Calculations on dissolved Cr in Nb$_{4}$N$_{3}$ (niobium nitride) in I4/mmm (chemical potentials bounded by the elemental phases or spontaneous vacancy formation, competing compounds not considered) with PBEsol on r2SCAN geometries (remark: the same calculation in r2SCAN missed its lab check) yield a Nb-rich equilibrium activation enthalpy of diffusion via V_Nb, with its most stable site as the zero of energy of 5.24 eV and an equilibrium activation energy Q for diffusion via Nb vacancies in the N-rich limit, measured from its lowest-energy site of 3.21 eV.